Simulation summary

Crystal, Case, Method, Remark, "Zn 1s binding energy shift without final-state effects, relative to the Zn average in the defect-free film [eV]", Initial-state chemical shift of the Zn 1s XPS binding energy from the same atom's defect-free value [eV]
a-InGaZnO₄ obtained at a quenching rate of 270 K ps⁻¹, "Zn atom (bonded to 4 O; 3.58 Å from the defect) at an O vacancy (charge 0; the missing O was bonded to 1 In and 2 Zn; nearest metals Zn at 1.7 Å, Zn at 1.7 Å, In at 2.5 Å, Ga at 3.6 Å and Zn at 3.6 Å)", DFT (r2SCAN), not checked against measurements; a learned potential made the glass; with the core hole its sign may differ, 0.02, -0.08